Calculated properties

We ran PET-OMat-S (machine-learned potential) on SnSiGe2 (P3m1) (P3m1 order with 100% unlike pairs) and found that its relative energy E_rel (reference: P31m ordering) is 7.842 meV/atom.
We ran WC on TiY3O6 (P-62m) and found that its average volume per atom is 16.9 Å3/atom.